Calculated properties

r2SCAN+rVV10 gives BaZnAl (Cmcm, no. 63) an electrons per atom (filled shells, Ba 5p) of 6.0, a band centre from the Fermi level (filled shells, Ba 5p) of -14.11 eV, an electrons per atom (filled shells, Zn 3d) of 10, a band centre from the Fermi level (filled shells, Zn 3d) of -7.42 eV, an electrons per atom (filled shells, Al 3p) of 2.9 and a band centre from the Fermi level (filled shells, Al 3p) of -2.84 eV.

HSE gives CoFe2(PO4)3 (R-3c, no. 167) a calculated band gap of 1.79 eV.

r2SCAN+rVV10 gives C24H8O6 (P2_1/c, no. 14) a mean Bader basin volume (C) of 8.8 Å³, a mean Bader basin volume (H) of 5.6 Å³ and a mean Bader basin volume (O) of 17.0 Å³.

r²SCAN gives Heusler Co2VAl a reflectance (450 nm) of 66 %, a reflectance (550 nm) of 67 %, a reflectance (633 nm) of 60 % and a reflectance (650 nm) of 58 %.

r²SCAN gives Ca5Pd (Pnma, no. 62) a nearest neighbours (Ca–Pd) of 2.90 Å.

r²SCAN gives NiPt6Ge (Fmmm) a magnetisation of 0.15 T and a spin polarisation at Fermi level of -22 %.

r²SCAN gives Sc3PdPt2Ga3 (P-62m, no. 189) a permittivity at 633 nm (ε1) of 8.2 and a permittivity at 633 nm (ε2) of 24.

r²SCAN predicts that LaNiCuGa2 (P4/nmm) has a states at the Fermi level per eV per atom of its element (La 5d) of 0.97, a states at the Fermi level per eV per atom of its element (La 4f) of 0.090, a states at the Fermi level per eV per atom of its element (Ni 3d) of 0.59, a states at the Fermi level per eV per atom of its element (Cu 3d) of 0.17, a states at the Fermi level per eV per atom of its element (Ga 4s) of 0.047 and a states at the Fermi level per eV per atom of its element (Ga 4p) of 0.71.

HSE gives ThCl4 (I41/amd) a calculated least direct gap of 5.39 eV, a calculated band gap with spin-orbit coupling of 5.31 eV and a calculated least direct gap with spin-orbit coupling of 5.40 eV.

HSE gives CaTiTa(PO4)3 (R3c) a calculated band gap of 2.04 eV.

r²SCAN predicts that SrPd4Si4 (I4/m) has a reflectance (450 nm) of 54 %, a reflectance (550 nm) of 49 %, a reflectance (633 nm) of 46 % and a reflectance (650 nm) of 46 %.

r²SCAN gives ZnHf6N3 (P21/m) a states at the Fermi level per eV per atom of its element (Zn 3d) of 0.021, a states at the Fermi level per eV per atom of its element (Hf 5d) of 0.59 and a states at the Fermi level per eV per atom of its element (N 2p) of 0.088.